When tetragonal BaPtSn<sub>3</sub> (I4mm, #107) is calculated with MACE-MPA-0 (machine-learned potential), the lowest zone-center optical phonon frequency (negative if imaginary) is 55.62 cm-1.